DFT results

## glassy phosphosilicate network of composition Si32P4O74 with 0.125 P atoms per Si, one Ar atom, bottleneck of one cell, ring = 7 Si + 2 P + 9 O, d(bottleneck center–nearest atom) = 1.83 Å in the unperturbed host, guest–host d_min = 2.58 Å for Ar···O
r2SCAN on r2SCAN+rVV10 geometries results
remark: not checked against measurements; the glass is a bond-switching model
percolation barrier for permeation through the glass, measured from the free gas: 1.58 eV
ETS − E_min for diffusion (TS: highest point of the easiest path through the glass, min: lowest-energy site): 1.62 eV

## amorphous Si4O5N2, one HF molecule, at one cell's bottleneck, centred 1.86 Å from the nearest atom of the undisturbed glass, closest contact H to O 1.43 Å
r2SCAN+rVV10 results
remark: not checked against measurements; a learned potential made the glass; for the intact gas, which may also react with the glass; the gas reacts beyond the saddle
percolation barrier for permeation through the glass, measured from the free gas: 0.22 eV
ETS − E_min for diffusion (TS: highest point of the easiest path through the glass, min: lowest-energy site): 0.81 eV
ΔZPE (permeation barrier): 0.08 eV

## amorphous SiOCN containing 11 atomic percent hydrogen (modeled as Si40O40N18C10H14), one Ne atom
PBE0-D3(BJ) on r2SCAN+rVV10 geometries results
remark: not checked against measurements; the glass is a bond-switching model; in some cells the top is approximate, as no saddle converged
activation energy for permeation, from the gas phase to the top of the easiest path through the glass (median of 5 cells): 0.34 eV
energy barrier for diffusion along the easiest path through the glass (highest point minus lowest-energy site, median of 5 supercells): 0.44 eV

## hydrogenated amorphous silicon carbide (SiC:H) with 42% H (modelled as Si40C44H60), one CO molecule, at one cell's bottleneck, centred 1.62 Å from the nearest atom of the undisturbed glass, closest contact O to H 2.02 Å
PBE0-D3(BJ) on r2SCAN+rVV10 geometries results
remark: not checked against measurements; the glass is a bond-switching model; for the intact gas, which may also react with the glass
percolation barrier for permeation through the glass, measured from the free gas: 0.88 eV
ETS − E_min for diffusion (TS: highest point of the easiest path through the glass, min: lowest-energy site): 0.98 eV